formula  symmetry  system  method  result  measured
TaW2Al  Fm-3m, no. 225  -  BEEF-vdW  lowest optical-branch frequency at the BZ center (negative for an imaginary mode) 107.6 cm-1  -
ZrSiO4  Pmmm, no. 47  -  DFT (PBEsol)  lowest optical-branch frequency at the BZ center (negative for an imaginary mode) -256.4 cm-1; ⟨ε_∞⟩ 4.724; directionally averaged long-wavelength refractive index 2.173  ZrSiO4 (phase not stated): electronic permittivity 3.8 (from refractive index squared); ZrSiO4 (zircon, I41/amd): refractive index 1.93 (at 589 nm, single value listed)
Fe6Pt5Ni  Immm, no. 71  -  DFT (PBEsol)  lowest optical-branch frequency at the BZ center (negative for an imaginary mode) 94.21 cm-1  -
SrMgCr2O8  I-4m2, no. 119  -  CAM-B3LYP+SOC  lowest optical-branch frequency at the BZ center (negative for an imaginary mode) -152.2 cm-1  -
Hf2NbTl  Cmcm, no. 63  -  PET-OMat-S (machine-learned potential)  lowest optical-branch frequency at the BZ center (negative for an imaginary mode) 53.16 cm-1  -
Co3Sn2Sb  P4/mmm, no. 123  -  PET-OMat-S (machine-learned potential)  lowest optical-branch frequency at the BZ center (negative for an imaginary mode) 40.92 cm-1  -
wurtzite ZnS  -  -3% biaxial strain in the (11-20) plane  CHGNet 0.3.0 (machine-learned potential)  lowest optical-branch frequency at the BZ center (negative for an imaginary mode) 82.22 cm-1  -
Cd2In2O5  R3m  -  MACE-MPA-0 (machine-learned potential)  lowest optical-branch frequency at the BZ center (negative for an imaginary mode) 38.81 cm-1  -
WCo2Cu  I4/mmm, no. 139  -  DFT (PBEsol)  lowest optical-branch frequency at the BZ center (negative for an imaginary mode) 148.8 cm-1  -
ordered YGa0.5Al0.5  P4/mmm, no. 123  -  PET-OMat-S (machine-learned potential)  lowest optical-branch frequency at the BZ center (negative for an imaginary mode) 109.1 cm-1  -
Sc5Ga3N8  C222  -  PET-OMat-S (machine-learned potential)  lowest optical-branch frequency at the BZ center (negative for an imaginary mode) 56.98 cm-1  -
HfNb3Pt4Si4  Pm, no. 6  -  PET-OMat-S (machine-learned potential)  lowest optical-branch frequency at the BZ center (negative for an imaginary mode) 82.76 cm-1  -
LaRuPbSi  P21/m, no. 11  -  MACE-MPA-0 (machine-learned potential)  lowest optical-branch frequency at the BZ center (negative for an imaginary mode) 49.72 cm-1  -
Sc6Zn5Al  Cmmm, no. 65  -  PET-MAD-S 1.6 (machine-learned potential)  lowest optical-branch frequency at the BZ center (negative for an imaginary mode) 69.54 cm-1  -
Fe5Al4Si  P4/mmm, no. 123  -  DFT (PBEsol)  lowest optical-branch frequency at the BZ center (negative for an imaginary mode) 114.1 cm-1  -
ordered Ga2.5Al0.5NAs2  Cm, no. 8  -  PET-OMAD-S (machine-learned potential)  lowest optical-branch frequency at the BZ center (negative for an imaginary mode) 59.67 cm-1  -